Computed values

Task: estimate the DFT-r2SCAN result for Pd<sub>7</sub>AgSb<sub>2</sub> (I4/mmm).
Answer: Bader volume averaged over Pd sites 17.8 Å3, Bader volume averaged over Ag sites 15.5 Å3 and Bader volume averaged over Sb sites 18.6 Å3

Q: What does r2SCAN+rVV10 give for BaCeCuS<sub>3</sub> (Cmcm)?
A: The Bader volume averaged over Ba sites is 26.3 Å3, the Bader volume averaged over Ce sites is 19.6 Å3, the Bader volume averaged over Cu sites is 13.9 Å3 and the Bader volume averaged over S sites is 28.7 Å3.

Q: What does DFT-r2SCAN give for Ca<sub>2</sub>MgAg<sub>3</sub>Sn<sub>4</sub> (P-4m2)?
A: The Bader volume averaged over Ca sites is 16.0 Å3, the Bader volume averaged over Mg sites is 7.1 Å3, the Bader volume averaged over Ag sites is 26.1 Å3 and the Bader volume averaged over Sn sites is 32.1 Å3.

Task: estimate the r2SCAN+rVV10 result for Ba<sub>2</sub>PdBi<sub>6</sub> (P-3m1).
Answer: Bader volume averaged over Ba sites 27.9 Å3, Bader volume averaged over Pd sites 21.9 Å3 and Bader volume averaged over Bi sites 34.8 Å3

Task: estimate the DFT-r2SCAN result for NaYB<sub>12</sub> (Fm-3m).
Answer: Bader volume averaged over Na sites 8.8 Å3, Bader volume averaged over Y sites 14.9 Å3 and Bader volume averaged over B sites 9.7 Å3

Task: estimate the DFT-r2SCAN result for Zn<sub>8</sub>In (I4/mmm).
Answer: Bader volume averaged over Zn sites 15.1 Å3 and Bader volume averaged over In sites 20.0 Å3

Q: What does r2SCAN+rVV10 give for CsTl4Sb2 (Cmmm)?
A: The Bader volume averaged over Cs sites is 37.0 Å3, the Bader volume averaged over Tl sites is 32.4 Å3 and the Bader volume averaged over Sb sites is 38.6 Å3.

Task: estimate the r2SCAN+rVV10 result for FeSn<sub>2</sub>(CN)<sub>6</sub> (P-3).
Answer: Bader volume averaged over Fe sites 7.8 Å3, Bader volume averaged over Sn sites 25.6 Å3, Bader volume averaged over C sites 10.0 Å3 and Bader volume averaged over N sites 18.5 Å3

Q: What does r2SCAN+rVV10 give for Rb<sub>3</sub>AgS<sub>2</sub> (R-3c)?
A: The Bader volume averaged over Rb sites is 30.8 Å3, the Bader volume averaged over Ag sites is 32.5 Å3 and the Bader volume averaged over S sites is 40.5 Å3.

Task: estimate the DFT-r2SCAN result for K3RaCu7S6 (C2/m).
Answer: Bader volume averaged over K sites 21.0 Å3, Bader volume averaged over Ra sites 30.3 Å3, Bader volume averaged over Cu sites 14.6 Å3 and Bader volume averaged over S sites 29.0 Å3

Q: What does DFT-r2SCAN give for Mg<sub>3</sub>CoPd<sub>2</sub>Sn<sub>3</sub> (P-62m)?
A: The Bader volume averaged over Mg sites is 6.1 Å3, the Bader volume averaged over Co sites is 16.6 Å3, the Bader volume averaged over Pd sites is 26.7 Å3 and the Bader volume averaged over Sn sites is 24.7 Å3.

Task: estimate the r2SCAN+U result for Mn<sub>3</sub>OF<sub>5</sub> (P-1).
Answer: Bader volume averaged over Mn sites 9.3 Å3, Bader volume averaged over O sites 14.4 Å3 and Bader volume averaged over F sites 13.7 Å3